Calculated properties

nitrogen substituting for oxygen in amorphous indium gallium zinc oxide (In:Ga:Zn = 1:4:1), on the site of the oxygen atom that had bonds of 1.91, 1.92 and 2.44 Å to Ga, Zn and In, E_F at the bottom of the conduction band, with respect to ½N2 and ½O2
functional: HISS
remark: a learned potential made the glass; not checked against measurements, and a related check on crystals missed; a single hole may be bound too weakly; one site in one model
charged-state formation energy (q = 0): 4.43 eV

CH3CHCHCH2 adsorbate on Ru(10-15)
functional: RPBE//rev-vdW-DF2
remark: the same calculation in rev-vdW-DF2 missed its lab check
formation energy relative to CH4(g) and H2(g): 2.95 eV

F on O's site in amorphous In-Zn oxide (In:Zn = 1:2), at an O site originally bonded to In at 2.11 Å, In at 2.13 Å, In at 2.26 Å, In at 2.32 Å, Fermi level at the conduction band minimum, against ½F2 and ½O2
functional: HSE06 hybrid DFT
remark: a learned potential made the glass; not checked against measurements; one site in one model; includes a lasting rearrangement of the glass
charged-state formation energy (q = +1): -1.11 eV

B2Zr (space group P6/mmm), neutral zirconium vacancy defect (VZr)
functional: r2SCAN meta-GGA
remark: not checked against measurements; may not be converged with the cell's size
formation energy relative to bulk Zr: 5.22 eV

MoCp(CO)3 adsorbed on Mo(110)
functional: rev-vdW-DF2
remark: this method missed its lab check
formation energy relative to Mo(s), CH4(g), H2O(g) and H2(g): 5.52 eV

interstitial F in amorphous In-Ga-Zn oxide (In:Ga:Zn = 4:1:1), mean over 5 sites with 2 In around the defect's anion, Fermi level at the conduction band minimum, against ½F2
functional: HSE06 hybrid DFT
remark: a learned potential made the glass; not checked against measurements
charged-state formation energy (q = -1): -3.04 eV

Mo(C6H6)(NH2)* on the Mo/N-terminated β-Mo2N(001) surface
functional: optB88-vdW//rev-vdW-DF2
remark: the same calculation in rev-vdW-DF2 missed its lab check
formation energy relative to Mo(s), CH4(g), NH3(g) and H2(g): 4.56 eV

F_i defect in amorphous In-Ga oxide, cation ratio In:Ga = 1:5, fluoride site at q = -1, bond lengths F–Ga 1.96 Å and F–In 2.23 Å, E_F at the CBM, referenced to ½F2
functional: DD-PBE0
remark: a learned potential made the glass; not checked against measurements; one site in one model
charged-state formation energy (q = -1): -3.82 eV

an O vacancy near the interface of amorphous HfO2 on amorphous Al2O3, 1.7 Å into the amorphous HfO2 from interface 2, at a site bonded to 1 Al + 2 Hf, Fermi level at the VBM of amorphous HfO2, against O2 molecules
functional: r2SCAN meta-GGA
remark: one site in one model; includes a wider rearrangement of the stack; the carrier is trapped on other atoms nearby; not converged with the cell's size; not checked against measurements
ΔH_f (q = +1): 2.74 eV

interstitial H near the interface of SiO2 on Si0.75Ge0.25(001) strained to Si, 5.6 Å into the amorphous SiO2 from interface 1, bonded to 1 O at charge +1, bonded to 1 Si at charge -1, Fermi level at the VBM of Si0.75Ge0.25, against H2 molecules
functional: r2SCAN meta-GGA
remark: one site in one model; its depth differs with its charge; not checked against measurements
ΔH_f (q = -1): 2.17 eV

SiFI(ads) on NbSi2(10-12) with Si termination
functional: rev-vdW-DF2
remark: this method missed its lab check; some starts fell apart, so it may be short-lived
formation energy with HF(g), SiH4(g), HI(g) and H2(g) as reference species: -2.63 eV

SiBr(ads) on Mo3Si(110) with Si termination
functional: r2SCAN+rVV10//rev-vdW-DF2
remark: the same calculation in rev-vdW-DF2 missed its lab check
formation energy E_f with respect to gaseous SiH4, HBr and H2: -1.59 eV

CH2NCH adsorbed on Al/Ir-terminated IrAl(110)
functional: optB88-vdW//rev-vdW-DF2
remark: the same calculation in rev-vdW-DF2 missed its lab check
formation energy E_f with respect to gaseous CH4, NH3 and H2: 2.67 eV

F on O's site in amorphous InGaZnO4 of low density (5.53 g/cm³), at an O site originally bonded to Ga at 1.85 Å, Zn at 1.87 Å, Zn at 1.97 Å, Fermi level at the conduction band minimum, against ½F2 and ½O2
functional: DD-PBE0
remark: a learned potential made the glass; not checked against measurements; one site in one model
charged-state formation energy (q = +1): -0.96 eV

chlorine substituting for oxygen in amorphous indium gallium zinc oxide (In:Ga:Zn = 5:1:6), O site with Zn nearest neighbors at 1.91, 1.93, 1.94 and 1.98 Å before doping, E_C − E_F = 0, energies referred to ½Cl2 and ½O2
functional: HSE06 hybrid DFT
remark: a learned potential made the glass; not checked against measurements; one site in one model
charged-state formation energy (q = +1): 1.78 eV

Ir (space group Fm-3m), Ir vacancy
functional: r2SCAN meta-GGA
remark: this method missed its lab check on diffusion in compounds, but not in pure metals
defect formation energy: 1.64 eV